Calculations on Al5P4Sb [R3m] with HSE03 yield a calculated VBM–CBM gap of 0.40 eV.